First-principles data

[TASK] S on the N site of a two-Si-coordinated N dangling bond near the interface of Si₃N₄ on the polar surfaces of GaN, 2.5 Å deep in a-Si₃N₄ on N-face GaN (0001̄), interface 2 (remark: one site in one model; one charge is only metastable; the same calculation in HSE06 missed its lab check): transition level above valence band of GaN (0/-1) = 4.21 eV, transition level above valence band of GaN (0/-2) = 4.22 eV, transition level above valence band of GaN (-1/-2) = 4.23 eV
[TASK] interstitial O near the HfO₂/GaN(0001) interface, 1.0 Å into the amorphous HfO2 from interface 1, the Ga face, (0001), of GaN against HfO2, bonded to 2 Ga + 1 N at charge +2, bonded to 1 Ga + 2 Hf at charge -2 (remark: one site in one model; one charge is only metastable; the defect moves or rebonds away from this site; its depth differs with its charge; the same calculation in HSE06 missed its lab check): transition level above valence band of GaN (+1/0) = -0.15 eV
[HSE06] near-interface V_O–H defect in the Al₂SiO₅/GaN(0001) stack, 0.8 Å deep in a-Al₂SiO₅ on Ga-face GaN (0001), interface 1 (remark: one site in one model; one charge is only metastable; the passivant doesn't stay bonded at the defect; this method missed its lab check): transition level above valence band of GaN (+3/+2) = 4.11 eV, transition level above valence band of GaN (+2/+1) = -0.35 eV
[HISS] near-interface V_O–F defect in the Al₂O₃/GaN(0001) stack, 1.1 Å deep in a-Al₂O₃ on Ga-face GaN (0001), interface 1 (remark: one site in one model; a metastable level in HSE06; includes a wider rearrangement of the stack; the same calculation in HSE06 missed its lab check): transition level above valence band of GaN (+1/0) = 4.06 eV
[HISS] N vacancy near the SiO₂/GaN interface, polar faces of GaN, depth 5.9 Å in GaN, interface 2 = N-polar (0001̄) GaN meeting SiO₂, 4 Ga nearest neighbours (remark: one site in one model; the same calculation in HSE06 missed its lab check): transition level above valence band of GaN (+1/0) = 3.47 eV, transition level above valence band of GaN (0/-1) = 3.51 eV